Computed values

Zn6SSe2Te3 (Amm2) | HSE06 hybrid DFT | formation energy: -0.72 eV/atom
tetragonal GaRuMn₂ (P4/mmm), pressure: 2 GPa | r2SCAN meta-GGA | volume change: -1.275 %
orthorhombic Zn₃Mg₂S₂Se₃ (Imm2) | B3LYP | calculated direct gap Eg,dir: 3.127 eV
rhombohedral HfSrF₆ (R3̄) | HSE06 hybrid DFT | calculated VBM–CBM gap: 9.34 eV
tetragonal TiCaO₃ (P4mm) | GW (G0W0@PBEsol) | calculated VBM–CBM gap: 4.12 eV; vs observed: TiCaO3 (Pnma): band gap 3.6 eV (approximate)
tetragonal Al₃CoPt₂ (P4/mmm) | MACE-MPA-0 (machine-learned potential) | elastic constant C44: 75.86 GPa | Poisson's ratio (Hill): 0.360 | longitudinal wave velocity of the polycrystalline aggregate: 5.170 km/s | transverse wave speed cT in a polycrystalline solid: 2.416 km/s | θD^el: 339.6 K
FeMn (Pmma) | r2SCAN meta-GGA (remark: doubtful) | formation energy: 0.54 eV/atom
CdI2-type HfS₂ | HSE06 hybrid DFT | calculated VBM–CBM gap: 1.84 eV; vs observed: band gap 1.96 eV (indirect)
SrCaSnO4 (Cmcm) | GW (G0W0@r²SCAN) | calculated direct gap Eg,dir: 4.926 eV
tetragonal Bi₃AuPd₄Ba₂ (P4̄m2) | DFT (PBEsol) | volume per atom: 24.6 Å³ per atom
Mn2Ru4SiGe (P4/mmm) | MS0 | calculated VBM–CBM gap: 0.00 eV
triclinic C₁₂H₁₂Br₂Cl₂AuN₂ (P1̄), +2.4% uniaxial deformation along [100] | BEEF-vdW | average DOS within approximately ±0.4 eV of the Fermi level: 0.091 states/eV per atom
Al (Fm-3m) | PET-MAD-S 1.6 (machine-learned potential) | θD^el: 442.5 K; vs observed: Debye temperature 398 K (fcc)
trigonal VTiHfTe₆ (P3m1) | HSE06 hybrid DFT | net magnetization: 0.14 μB/atom
orthorhombic RbAsH₆ (Pmmm), pressure: 2.5 GPa | rVV10 | average DOS within approximately ±0.2 eV of the Fermi level: 0.088 states/eV per atom
cubic TaYNiSrO₆ (F4̄3m) | PBEsol+SOC | largest atomic spin magnetic moment: 1.558 μ_B | largest absolute orbital contribution to an atom's magnetic moment: 0.131 μ_B